{"formula": "C18H8N4O2", "sg": "C2/m", "case": "at 1 GPa", "xc": "vdW-DF3-opt2", "hole mass (harmonic mean over directions) [m_e]": 1.724}
{"formula": "AuAg2Sn4", "sg": "C2/m, #12", "xc": "DFT-HSE06", "density of states within about 0.2 eV of the Fermi level [states/eV per atom]": 0.331}
{"formula": "Ba2TiPbO6", "sg": "P4/mmm, #123", "xc": "DFT-r2SCAN", "formation energy [eV per atom]": -2.63}
{"formula": "HfZrNbSb", "sg": "I4/mmm, #139", "xc": "DFT-PBEsol", "remark": "without LO-TO splitting", "highest zone-center phonon [cm⁻¹]": 210}
{"formula": "HRhS2", "sg": "Pmn2_1, #31", "xc": "HSE06+D3", "volume [Å³ per atom]": 15.8}
{"formula": "ordered Hf0.5Ti1.5N", "sg": "P4mm, #99", "case": "under uniaxial strain of +0.75% in the [001] direction", "xc": "DFT-r2SCAN", "volume [Å³ per atom]": 13.1}
{"formula": "ordered Hg0.5Zn0.5S0.25Te0.75", "sg": "Pmmm, #47", "case": "at the lattice parameters of Hg2Sn2STe3", "xc": "DFT-r2SCAN", "theoretical band gap [eV]": 0.00}
{"formula": "CaCoPt2Ga4", "sg": "R-3m, #166", "xc": "PBEsol+DMFT", "largest lasting moment of a d shell in the paramagnet [μB]": 0.525, "largest instantaneous moment of a d shell [μB]": 1.448, "mass enhancement of the quasiparticles": 1.482}
{"formula": "AuNi2VS4", "sg": "P-42m, #111", "xc": "DFT-HSE06", "magnetic moment [μB per atom]": 0.25}
{"formula": "Pb2Hf2ZrO8", "sg": "C2/m, #12", "case": "P = 20 GPa", "xc": "DFT-PBEsol", "theoretical smallest direct gap [eV]": 2.955}
{"formula": "Hf3Sn", "sg": "Pm-3n", "case": "on the lattice of Ta3Sn", "xc": "DFT-PBEsol", "density of states within about 0.2 eV of the Fermi level [states/eV per atom]": 1.058}
{"formula": "MgGa2SnN4", "sg": "Pmm2, #25", "case": "under uniaxial strain of -2.4% in the [010] direction", "xc": "DFT-HSE06", "lattice constant a [Å]": 3.280, "lattice constant b [Å]": 6.434, "lattice constant c [Å]": 4.723, "density [g/cm³]": 5.639, "mean distance to the nearest neighbour [Å]": 1.961, "shortest distance from Ga to its first shell of neighbours [Å]": 1.882}